Computed values

[BLYP] Ba2LaRuO6 (P-1), point defect Ir_Ru, 1 in 4 (remark: not the ground state; doubtful: the moment doesn't fit the electron count, so bands are partly filled on this k-mesh): net magnetic moment of the simulation cell (spin only) = 6.831 μ_B, largest on-site spin moment = 1.843 μ_B
[GGA-PBEsol] TiSbTe (Immm): Debye temperature ΘD from the average sound velocity = 327.6 K
[GGA-PBEsol] Ba2HgSb2 (Cmc21), (100) surface, 7.3 Å film: IP = 3.8 eV
[r2SCAN+rVV10] rocksalt lead telluride, point defect Re_Pb, 6.25% Re (remark: doubtful: the cell isn't fully relaxed): net magnetic moment of the simulation cell (spin only) = 1.192 μ_B, largest on-site spin moment = 0.995 μ_B